Simulation summary

We ran HSE on the (11-20) surface of MgAl2N2 in R-3m (9.1 Å film) and found that its electron affinity is 2.90 eV.
We ran HSE06@PBE on a v_O^× center (site 4 of 4) in ordered CdMo0.5W0.5O4 in P2 (periodic cell with 24 atoms) and found that its calculated widest band gap in the vicinity of the Fermi level is 2.222 eV and its calculated highest occupied to lowest unoccupied eigenvalue gap is 1.960 eV.
When a sheet of Sn2Pt2Se5S3 is calculated with r²SCAN (remark: doubtful: it includes the strain energy of another functional's geometry), the formation enthalpy is -0.44 eV atom⁻¹.
When NbWCr2N2 in P4/nmm is calculated with GGA-PBE, the lattice parameter along the a axis is 2.998 Å, the c-axis length is 14.67 Å, the ρ_calc is 10.29 g/cm3, the average nearest-neighbor distance ⟨d_NN⟩ is 2.065 Å and the minimum atomic pair distance r_min is 1.979 Å.
We ran MS2 on ordered PdSi0.5Ge0.5 in Pmc21 (remark: doubtful: it includes the strain energy of another functional's geometry) and found that its formation enthalpy is -0.48 eV atom⁻¹.
We ran PET-OMat-S (machine-learned potential) on ordered Cd0.25Zn0.75Se0.125S0.625Te0.25 in Cmm2 and found that its Hill shear modulus is 24.40 GPa, its Young's modulus (Voigt–Reuss–Hill average) is 63.71 GPa, its maximum zone-centre vibrational frequency of the computational cell is 287.6 cm-1 and its excess enthalpy over a mechanical mixture of Pmm2 CdZn3Se3Te and Pmm2 CdZn3S3Te is 2.890 meV per atom.
When WGeSi(100) in Cmmm (4.7 Å slab) is calculated with GGA-PBE, the average nearest-neighbor distance ⟨d_NN⟩ is 2.610 Å, the extent of the slab's atomic coordinates along the surface normal is 3.449 Å and the minimum atomic pair distance r_min is 2.528 Å.
When a v_Se^× center (site 5 of 6) in ordered Sb2Se1.5Te1.5 in Pm (40-atom supercell, elemental reference states) is calculated with PBE+D3(BJ), the defect formation energy is 1.59 eV.